First-principles data

At the HSE06 on r²SCAN geometries level, a Ga atom (bonded to 5 O; 2.37 Å from the defect) at interstitial H (charge -1; as a hydroxyl; nearest metals Ga at 2.4 Å, Zn at 2.5 Å, Zn at 2.7 Å, Ga at 3.2 Å and Ga at 3.2 Å) in a-GaZnO (Ga:Zn = 2:1) (remark: such values missed their lab check; a learned potential made the glass; metals trap two of the electrons) shows a nuclear quadrupole coupling constant C_Q of ⁷¹Ga of 9.9 MHz.
At the HSE06 on r²SCAN geometries level, a Ga atom (bonded to 4 O; 3.54 Å from the defect) at an O vacancy with one H 2.7 Å away (charge -1; as H on metal; the missing O was bonded to 1 In and 2 Ga; the metals nearest to the vacant site are Ga at 0.8 Å, In at 2.3 Å, Ga at 2.8 Å, Ga at 3.2 Å and Ga at 3.5 Å) in a-InGaO (In:Ga = 1:2) (remark: such values missed their lab check; a learned potential made the glass; metals trap two of the electrons, and in HSE06 such forms are almost never as stable as charge +1) shows a nuclear quadrupole coupling constant C_Q of ⁷¹Ga of 27.7 MHz.